First-principles data

crystal, case, theory, remark, result
a-InZnO (In:Zn = 1:2), "O atom (bonded to 4 Zn; 2.82 Å from the defect) (the higher in coupling of 2 such) at interstitial H (charge -1; as H on metal; nearest metals Zn at 1.8 Å, In at 2.0 Å, Zn at 2.8 Å, Zn at 3.0 Å and In at 3.0 Å)", LAK on r²SCAN geometries, such values missed their lab check; a learned potential made the glass; usually not the lowest form at this charge, electric quadrupole coupling constant C_Q of the O-17 nucleus 2.18 MHz
amorphous In-Ga-Zn oxide (In:Ga:Zn = 2:3:1), "O atom (bonded to 1 In and 2 Ga; 3.95 Å from the defect) at an O vacancy holding one H (charge -1; as H on metal; the missing O was bonded to 2 In and 2 Ga; nearest metals In at 1.6 Å, In at 2.1 Å, Ga at 2.2 Å, Ga at 2.3 Å and Zn at 3.4 Å)", HSE06 on r²SCAN geometries, "such values missed their lab check; a learned potential made the glass; metals trap two of the electrons, and in HSE06 such forms are almost never as stable as charge +1", electric quadrupole coupling constant C_Q of the O-17 nucleus 6.10 MHz
amorphous In-Zn oxide (In:Zn = 2:1), "O atom (bonded to 3 In and 1 Zn; 3.95 Å from the defect) at interstitial H (charge +1; as a hydroxyl; nearest metals Zn at 2.3 Å, In at 2.6 Å, In at 2.7 Å, In at 2.7 Å and In at 2.8 Å)", LAK on r²SCAN geometries, such values missed their lab check; a learned potential made the glass; the structure isn't a minimum in HSE06, electric quadrupole coupling constant C_Q of the O-17 nucleus 2.65 MHz
a-InGaO (In:Ga = 1:1), "O atom (bonded to 3 Ga; 3.98 Å from the defect) at interstitial H (charge -1; as H on metal; nearest metals Ga at 1.5 Å, Ga at 1.7 Å, Ga at 2.9 Å, In at 3.0 Å and In at 3.3 Å)", r2SCAN, such values missed their lab check; a learned potential made the glass; usually not the lowest form at this charge, electric quadrupole coupling constant C_Q of the O-17 nucleus 4.57 MHz; ηQ 0.56
amorphous In-Ga-Zn-O (In:Ga:Zn = 3:1:1), "O atom (bonded to 3 In and 1 Zn at 2.01 to 2.18 Å), quenched sample no. 6, free of defects", r2SCAN, such values missed their lab check; a learned potential made the glass, electric quadrupole coupling constant C_Q of the O-17 nucleus -1.88 MHz; ηQ 0.29
amorphous In-Ga-Zn-O (In:Ga:Zn = 5:1:6), "O atom (bonded to 4 Zn; 3.55 Å from the defect) at interstitial H (charge -1; as a hydroxyl; nearest metals Zn at 2.4 Å, Zn at 2.4 Å, Zn at 2.4 Å, Ga at 2.6 Å and In at 2.7 Å)", HSE06 on r²SCAN geometries, "such values missed their lab check; a learned potential made the glass; it may ionize in a larger cell; metals trap two of the electrons, and in HSE06 such forms are almost never as stable as charge +1; includes a lasting rearrangement of the glass", electric quadrupole coupling constant C_Q of the O-17 nucleus 0.53 MHz
a-InGaO (In:Ga = 1:5), "O atom (bonded to 1 In and 2 Ga; 3.60 Å from the defect) at an O vacancy with one H 2.9 Å away (charge -1; as H on metal; the missing O was bonded to 4 Ga; the metals nearest to the vacant site are Ga at 1.4 Å, Ga at 1.5 Å, Ga at 2.4 Å, Ga at 3.5 Å and Ga at 3.8 Å)", HSE06 on r²SCAN geometries, "such values missed their lab check; a learned potential made the glass; metals trap two of the electrons, and in HSE06 such forms are almost never as stable as charge +1", electric quadrupole coupling constant C_Q of the O-17 nucleus 5.97 MHz
a-GaZnO (Ga:Zn = 5:1), "O atom (of a hydroxyl; neighbours Ga at 1.91 Å (which has 5 O), Ga at 1.91 Å (6 O); H at 0.971 Å; 0.97 Å from the defect) at interstitial H (charge +1; as a hydroxyl; nearest metals Ga at 2.3 Å, Ga at 2.4 Å, Ga at 2.7 Å, Ga at 2.9 Å and Ga at 3.1 Å)", r2SCAN, "such values missed their lab check; a learned potential made the glass; the sign means little, as η is near 1", electric quadrupole coupling constant C_Q of the O-17 nucleus 7.09 MHz; ηQ 0.77
Ga2O3 with an amorphous structure, "O atom (bonded to 3 Ga at 1.86 to 2.13 Å), quenched sample no. 7, free of defects", HSE06 on r²SCAN geometries, such values missed their lab check; a learned potential made the glass, electric quadrupole coupling constant C_Q of the O-17 nucleus 5.14 MHz
amorphous In-Ga oxide (In:Ga = 1:2), "O atom (bonded to 2 In and 2 Ga; 2.51 Å from the defect) at an O vacancy (charge +2; the missing O was bonded to 1 In and 2 Ga; nearest metals Ga at 2.1 Å, Ga at 2.2 Å, In at 2.9 Å, In at 3.3 Å and Ga at 3.4 Å)", r2SCAN, such values missed their lab check; a learned potential made the glass, electric quadrupole coupling constant C_Q of the O-17 nucleus 1.60 MHz; ηQ 0.84
amorphous In-Zn oxide (In:Zn = 1:5), "O atom (bonded to 2 In and 2 Zn; 2.42 Å from the defect) at an O vacancy (charge +2; the missing O was bonded to 2 In and 2 Zn; nearest metals In at 2.2 Å, Zn at 2.2 Å, In at 2.4 Å, Zn at 2.5 Å and Zn at 3.2 Å)", LAK on r²SCAN geometries, such values missed their lab check; a learned potential made the glass; the structure isn't a minimum in HSE06, electric quadrupole coupling constant C_Q of the O-17 nucleus 3.02 MHz
amorphous In-Ga-Zn oxide (In:Ga:Zn = 1:4:1), "O atom (bonded to 1 In and 2 Ga; 3.07 Å from the defect) at an O vacancy holding one H (charge +1; as H on metal; the missing O was bonded to 2 Ga and 1 Zn; nearest metals Ga at 1.7 Å, Ga at 2.2 Å, Zn at 2.7 Å, Ga at 2.9 Å and Ga at 3.5 Å)", HSE06 on r²SCAN geometries, such values missed their lab check; a learned potential made the glass, electric quadrupole coupling constant C_Q of the O-17 nucleus 4.73 MHz
a-GaZnO (Ga:Zn = 2:1), "O atom (bonded to 3 Ga; 3.55 Å from the defect) at interstitial H (charge -1; as H on metal; nearest metals Ga at 1.6 Å, Ga at 2.5 Å, Ga at 2.9 Å, Ga at 3.0 Å and Ga at 3.2 Å)", HSE06 on r²SCAN geometries, such values missed their lab check; a learned potential made the glass; usually not the lowest form at this charge, electric quadrupole coupling constant C_Q of the O-17 nucleus 6.11 MHz
amorphous Ga-Zn oxide (Ga:Zn = 1:5), "O atom (bonded to 1 Ga and 3 Zn; 3.54 Å from the defect) at interstitial H (charge +1; as a hydroxyl; nearest metals Zn at 2.4 Å, Zn at 2.6 Å, Zn at 3.1 Å, Ga at 3.1 Å and Zn at 3.1 Å)", r2SCAN, such values missed their lab check; a learned potential made the glass, electric quadrupole coupling constant C_Q of the O-17 nucleus 1.82 MHz; ηQ 0.87
amorphous In-Ga-Zn oxide (In:Ga:Zn = 3:2:1), "O atom (bonded to 3 In at 2.08 to 2.16 Å), defect-free, quenched sample 3", r2SCAN, such values missed their lab check; a learned potential made the glass, electric quadrupole coupling constant C_Q of the O-17 nucleus 4.92 MHz; ηQ 0.47
InGaZnO4 with an amorphous structure, "O atom (bonded to 1 In, 1 Ga and 2 Zn; 2.86 Å from the defect) at an O vacancy with one H 2.3 Å away (charge +1; as H on metal; the missing O was bonded to 1 In, 1 Ga and 2 Zn; the metals nearest to the vacant site are Ga at 2.0 Å, Zn at 2.2 Å, Zn at 2.4 Å, In at 3.0 Å and Ga at 3.1 Å)", HSE06 on r²SCAN geometries, such values missed their lab check; a learned potential made the glass, electric quadrupole coupling constant C_Q of the O-17 nucleus 3.33 MHz